Crystal, Space group, Theory, Formation energy from the elements [eV/atom]
Mg₂CdTe₃, No. 58, r2SCAN+rVV10, -0.84
Zn₂OH(OH), No. 31, DFT-r2SCAN, -1.03
Cd₄Te₃S, No. 121, DFT-r2SCAN, -0.61
BaTi₈Sn₇O₂₄, No. 146, DFT-r2SCAN, -2.64
K₆Ba₆In₅AlP₁₂, No. 18, r2SCAN+rVV10, -0.82
Ti₈Ta₃C₁₁, No. 139, DFT-r2SCAN, -0.94
Cs10As2S3, P4/mmm, HSE06+D3, -0.81
Ca₁₅Ti₁₅Tc₂O₄₈, No. 1, DFT-r2SCAN, -3.29
Sc₂O, No. 164, r2SCAN+rVV10, -2.16
K₅Bi₄RhSe₂S₈, No. 166, r2SCAN+rVV10, -0.92
Mo6Re, C2/m, DFT-r2SCAN, 0.03
TlLa₂BiO₇, No. 91, DFT-r2SCAN, -2.25
Pb₄TeBr₆, No. 44, r2SCAN+rVV10, -0.92
TaAsO4, P21/c, DFT-r2SCAN, -2.30
B₄As₃P, No. 121, DFT-r2SCAN, -0.19
Sc₃Ti₅N₅, No. 12, DFT-r2SCAN, -1.63